Within vdW-DF3-opt2, tetragonal NaAgGaAlO4 [I-4, #82] (remark: doubtful: the cell and its end members may not have kept one structure) is found to have an Ag2GaAlO4–Na2GaAlO4 mixing energy (I-4 endmembers as reference) of 2.701 meV per atom.